First-principles data

La2Ni2In in P4/mbm, (100) surface, 11.3 Å film | LDA | electron work function: 2.93 eV